Computed values

Q: What does DFT-r2SCAN give for a neutral vacant Pt site (Va_Pt) in monoclinic Ru3PtPd2Si3 (No. 6) (vs. pure elements, 36 atoms/cell)?
A: The formation enthalpy is 1.67 eV.